the reaction AlCpI2* → AlI2* + (Cp)* on Al/Ni-terminated NiAl(110) by rev-vdW-DF2 (remark: this method puts whole depositions too far uphill) => ΔE of reaction with adsorbates at infinite separation -0.01 eV
pair of neutral Mg and Re atoms in vacuum, lowest-energy state found, separate α and β spatial orbitals by scalar-relativistic r2SCAN => ⟨S^2⟩ at 1.2 Å separation 0.78, ⟨S^2⟩ at 1.3 Å separation 0.80, ⟨S^2⟩ at 1.4 Å separation 3.78, ⟨S^2⟩ at 1.5 Å separation 3.82, ⟨S^2⟩ at 1.6 Å separation 3.93, ⟨S^2⟩ at 1.8 Å separation 4.01
sinoite (Si₂ON₂), cobalt interstitial defect (Coᵢ) by HSE06 (remark: a lower state may be missing; a charge may not be stable; the carriers may be the host's own; this method missed its lab check) => lowest thermodynamically stable charge state -3 e
a-HfO₂ slab with 6.7 surface OH per nm², reaction Ru(tmm)(CO)3 → Ru(tmm)(CO)2* + CO (Ru(tmm)(CO)3 = tricarbonyl(trimethylenemethane)ruthenium) at a full inhibitor layer of (dimethylamino)trimethylsilane (bound by SiMe3(NMe2) + H* → SiC3H9* + C2H7N; 2.5 per nm²), less one molecule per cell,, 1.19 nm² supercell, gas pressure 10 Pa by transition-state theory on ωB97M-V//r2SCAN+rVV10 (remark: not checked against measurements; one patch of a glass that a learned potential made; with estimated vibrations) => Arrhenius activation energy for desorption of the gaseous product at 250 °C 0.25 eV, log10(k_des/s⁻¹) of the gaseous product at 250 °C 11.5
second intermediate in the aqueous cleavage of the V-O bond of VO(OH)2-OVO(OH)2 (a cluster model of V2O5) by H2O2 (keeping its O-O bond), 3 further explicit waters, etchant at 1 mol/L, a path on which the metal first binds the new group; at this point: with the bond whole and a new group other than water on the metal by B3LYP-D4/C-PCM => vanadium–oxygen separation along the bond to the leaving group 1.829 Å
hydrogen-terminated Si(001)-2×1 surface, in-plane strain −3.0% (positive = tensile), reaction Ge (second layer) + Si (top layer) → Ge (top layer) + Si (second layer) (direct exchange between the top two layers; the two bonded atoms swap places directly, with no adatom or vacancy to help), 2.22 nm² surface cell by r2SCAN+rVV10 => ΔE_ZPE of activation -0.09 eV, zero-point vibrational energy (ZPVE) correction to the reaction energy -0.01 eV
dissociation step *CCHCCHC → *CCHC + *CHC on the (0001) facet of Co by RPBE//rev-vdW-DF2 (remark: the barrier may be too low, as DFT didn't follow the whole path) => reaction barrier measured from the adsorbed reactant 1.27 eV
amorphous In-Ga-Zn-O (In:Ga:Zn = 2:1:1), In atom (bonded to 6 O; 2.69 Å from the defect) at interstitial H (charge -1; as a hydroxyl; nearest metals Zn at 2.3 Å, In at 2.6 Å, In at 2.7 Å, In at 3.0 Å and In at 3.0 Å) by r²SCAN (remark: such values missed their lab check, which had only other elements; a learned potential made the glass; it may ionize in a larger cell; metals trap two of the electrons, and in HSE06 such forms are almost never as stable as charge +1; the sign means little, as η is near 1) => C_Q(¹¹⁵In) -123 MHz, η (EFG) 0.97
rutile SnO₂, pair made of a hydrogen interstitial defect and a tin vacancy (Hᵢ–V_Sn), ground-state configuration in each charge state by r²SCAN (remark: not checked against measurements) => relaxation volume at charge -3, Fermi level at the top of the valence band 7.6 Å3, V_rel (q = -3, E_F = CBM) -18.1 Å3, slope of defect formation energy vs. (001) biaxial tensile strain, charge state -3, Fermi level at VBM -171 meV/%, strain sensitivity of the charged-state formation energy at the VBM, q = -3, uniaxial tensile stress along [100], signed per unit tensile strain -34 meV/%
Pca2₁ HfO₂ with 9.38% Mg on cation sites, compensated by vacancies on 4.69% of O sites, mechanically free, single Hf₂₉Mg₃O₆₁ SQS, monodomain, long axis as 1, polarization as 3, sign of P taken from the fluorite reference by HSE06 (remark: not checked against measurements; uncertain, as one strain is very soft; functionals disagree widely) => d33 -1.3 pm/V
pristine Cu(111), ordered monolayer of the thiol C6H6S (R-SH → RS* + ½ H2, R = phenyl), 4.55 × 10¹⁴ molecules/cm², 2 per cell by rev-vdW-DF2 (remark: this kind of calculation missed its lab check; without the metal adatoms that real thiolates bind; such changes were mostly too negative) => work function change upon coating -1.31 eV
gas-phase DI channel e⁻ + CF₃CH=CHF → 2e⁻ + CF₃CCHF + H⁺, parent molecule: (E)-1,3,3,3-tetrafluoropropene by ωB97M-V//ωB97X-D3(BJ) => thermodynamic energy threshold E_thr at 0 K 18.46 eV
Al/Ru-terminated (110) face of RuAl with one copper atom substituted at a top-layer aluminum site by BEEF-vdW on rescaled rev-vdW-DF2 geometries (remark: the same calculation in rev-vdW-DF2 missed its lab check on pure metals) => Cu-for-Al substitution energy vs. solid copper and aluminum 1.92 eV, segregation energy ΔE_seg referenced to a like site 4.2 Å beneath the surface (negative values favour this site) -0.31 eV
SiO2 on GaN(1-100), N atom (bonded to 4 Ga at 1.92 to 1.95 Å; 1.7 Å into the GaN from the interface) in a stack by HSE06 ΔSCF (remark: atoms' shifts narrowly missed their lab check; one small model of the interface) => N 1s core-electron binding energy shift (ΔCEBE), with the GaN interior average set to zero 0.00 eV
otherwise H-passivated Si(110) surface, reaction BCl3(g) → BCl2* + Cl* (dissociative adsorption) at two bonded surface atoms (bare Si and bare Si), 1.25 nm² surface cell by transition-state theory on HSE06-D3(BJ)//r2SCAN+rVV10 with a ωB97M-V cluster correction (remark: r2SCAN+rVV10 missed its lab check on barriers; a barrierless path may exist) => log10 of the rate constant in s⁻¹ from the adsorbed state at 800 °C 11.8, log10 of the rate constant in s⁻¹ from the adsorbed state at 1000 °C 11.9
amorphous In-Ga-Zn-O (In:Ga:Zn = 2:2:1), O atom (bonded to 3 In; to 3 In and 1 Zn without the defect; 3.91 Å from the defect) at interstitial H (charge +1; as a hydroxyl; nearest metals Zn at 2.5 Å, Zn at 2.7 Å, Ga at 2.8 Å, In at 2.8 Å and In at 2.9 Å) by LAK on r2SCAN geometries (remark: such values missed their lab check; a learned potential made the glass) => oxygen-17 quadrupolar coupling C_Q 4.44 MHz
interstitially incorporated Au in amorphous Pd₇₈Cu₆Si₁₆, starting positions at the largest voids, after relaxation, mean over sites by r²SCAN (remark: not checked against measurements; a learned potential made the glass) => solution energy referenced to bulk Au 0.58 eV
bare TiN(100), reaction Hf(MeCp)2Me(OMe) → Hf(MeCp)2Me* + OMe* (Hf(MeCp)2Me(OMe) = methoxo(methyl)bis(methylcyclopentadienyl)hafnium), 1.16 nm² cell by optB88-vdW//r2SCAN+rVV10 (remark: r2SCAN+rVV10 missed its lab check on barriers) => activation energy from the adsorbed state 1.00 eV, TS energy relative to separated reactants -0.34 eV
the gas-phase dissociative ionization e⁻ + VO(NH2)2 → VO(NH2) + NH2⁺ + 2 e⁻ by PBE0-D3(BJ)//ωB97X-D3(BJ) (remark: not checked against measurements) => thermodynamic energy threshold E_thr at 0 K 15.08 eV
beta-Si3N4 (space group P63/m), B on Si's site, net spin 1 μB at charge 0 and 0 μB at charge -1 by HSE06 (remark: from an extrapolated curve; such values missed their lab check) => reorganization energy in charge state 0, from the optimized geometry of charge state -1 0.73 eV, Huang–Rhys factor on the q = 0 potential energy surface, starting from the q = -1 structure 11
O at the coincidence interface of Ru(0001) with Ti-terminated TiN(111), one solute atom per 1.01 nm², matched at 16:13 surface cells, rotated by 13.9°, TiN strained by 0.3% and 0.3% by r²SCAN (remark: not checked against measurements; an idealized interface, with no sites tried inside the TiN; the conductor would break within itself first) => bulk-to-free-surface segregation energy of an interstitial solute in ruthenium, onto the Ru fracture surface (negative ⇒ segregation favoured) -4.32 eV
amorphous Ga-Zn oxide (Ga:Zn = 2:1), Ga atom (with a share of the trapped electrons; neighbours O at 1.88, 1.89 and 1.90 Å; nearest metal Ga at 2.42 Å; 3.06 Å from the defect) at an O vacancy holding one H (charge -1; as H on metal; the missing O was bonded to 3 Ga; nearest metals Ga at 1.8 Å, Ga at 2.4 Å, Ga at 2.5 Å, Ga at 2.6 Å and Zn at 3.0 Å) by HSE06 ΔSCF on r2SCAN geometries (remark: not checked against measurements; a learned potential made the glass; metals trap two of the electrons, and in HSE06 such forms are almost never as stable as charge +1; without the cell's charged background, about 0.2 eV higher per unit of positive charge) => core-electron binding energy shift ΔCEBE of Ga 2p from the Ga mean in the defect-free film -0.49 eV
an isolated pair of neutral C and Al atoms, lowest electronic state found by scalar-relativistic r2SCAN => energy of the next electron configuration found above the lowest at 1.3 Å separation 0.68 eV, energy of the next electron configuration found above the lowest at 1.4 Å separation 0.57 eV, energy of the next electron configuration found above the lowest at 1.5 Å separation 0.09 eV, energy of the next electron configuration found above the lowest at 1.6 Å separation 0.32 eV
low-density a-InGaZnO₄ (ρ = 5.24 g/cm³), O atom (bonded to 2 In and 2 Zn; 3.10 Å from the defect) at interstitial H (charge -1; as H on metal; nearest metals In at 1.8 Å, In at 1.9 Å, Zn at 2.8 Å, Zn at 3.0 Å and Zn at 3.3 Å) by r²SCAN (remark: such values missed their lab check; a learned potential made the glass; usually not the lowest form at this charge; includes a lasting rearrangement of the glass) => oxygen-17 quadrupolar coupling C_Q -3.12 MHz, η (EFG) 0.47
polar orthorhombic (Pca21) ZrO2 with Zn on 3.12% of the cation sites and compensating vacancies on 1.56% of the O sites, (001) film at -2% biaxial strain, one quasi-random Zr31ZnO63 cell, single domain, axis 1 the long one and 3 along the polarization as counted from fluorite by PBEsol (remark: not checked against measurements) => elastic stiffness coefficient c11 (Voigt notation) 403 GPa, elastic stiffness coefficient c22 (Voigt notation) 360 GPa, elastic stiffness coefficient c33 (Voigt notation) 385 GPa, elastic stiffness coefficient c23 (Voigt notation) 142 GPa, elastic stiffness coefficient c13 (Voigt notation) 131 GPa, elastic stiffness coefficient c12 (Voigt notation) 182 GPa
gas-phase dissociation BuPO3H2 → CH3CH2CH2CH2P(O)OH + OH, parent molecule: butylphosphonic acid by CCSD(T)//ωB97X-D3(BJ) (remark: not checked against measurements) => bond cleavage energy at 0 K 5.15 eV
SiC (space group #216), cleavage fracture on (110) planes, separated between two adjacent mixed Si–C layers, originally 1.54 Å apart by r²SCAN (remark: on a k-mesh that may miss the band edges) => computed bandgap at a rigid opening displacement of 1.4 Å 1.11 eV, computed bandgap at a rigid opening displacement of 1.9 Å 0.70 eV, computed bandgap at a rigid opening displacement of 2.6 Å 0.49 eV, computed bandgap at a rigid opening displacement of 3.6 Å 0.33 eV
the 180° domain wall on (010) in polar orthorhombic (Pca21) Hf0.5Zr0.5O2, with the tetragonal pattern kept and the polar layers shifted by half a cell, cations ordered in planes that alternate along c, at -1% biaxial strain across the polar axis by HSE06 on r2SCAN+rVV10 geometries (remark: not checked against measurements) => computed band gap (of a single domain, on the supercell's k-mesh) 5.64 eV, computed band gap (with the walls, on the supercell's k-mesh) 5.59 eV, ΔE_VBM relative to a single domain 0.07 eV, CBM relative to the single-domain CBM 0.01 eV
GaN (gallium nitride), nitrogen-on-gallium antisite defect (N_Ga), spin magnetic moments of 1 and 0 μB in charge states +3 and +2, respectively by DD-r2SCAN + one-dimensional multiphonon theory with HSE06 coupling (remark: the repulsion is overstated; such values missed their lab check badly, and real capture can be far faster) => hole capture cross section by direct multiphonon emission at 300 K for the defect in charge state +2 1e-18 cm²
Ga₂O₃ (amorphous), O atom (bonded to 3 Ga at 1.84 to 1.89 Å), no defects, quench #3 by r²SCAN (remark: such values missed their lab check; a learned potential made the glass) => oxygen-17 quadrupolar coupling C_Q 4.84 MHz, η (EFG) 0.19
the gas-phase dissociative ionization e⁻ + ReO2F3 → ReO2F2⁺ + F + 2 e⁻ by PBE0-D3(BJ)//ωB97X-D3(BJ) (remark: not checked against measurements) => thermodynamic energy threshold E_thr at 0 K 13.36 eV
the gas-phase dissociation BMe(AsH3) → B(AsH3) + CH3 by ωB97M-V//ωB97X-D3(BJ) (remark: not checked against measurements; a ground state's spin is unsure) => bond cleavage energy at 0 K 3.88 eV